Simulation summary

* a 6-layer stack of BN in Ab Bc Ab Bc Ab Bc stacking, sites lettered from the bottom, anions in capitals: rev-vdW-DF2 with spin-orbit coupling (remark: not checked against measurements) V_2 − V_1 (mean electrostatic potential at each layer's atoms, layers numbered from the bottom) 157.1 mV, V_3 − V_2 (mean electrostatic potential at each layer's atoms, layers numbered from the bottom) -128.7 mV, V_4 − V_3 (mean electrostatic potential at each layer's atoms, layers numbered from the bottom) 130.7 mV, V_5 − V_4 (mean electrostatic potential at each layer's atoms, layers numbered from the bottom) -132.1 mV, V_6 − V_5 (mean electrostatic potential at each layer's atoms, layers numbered from the bottom) 102.8 mV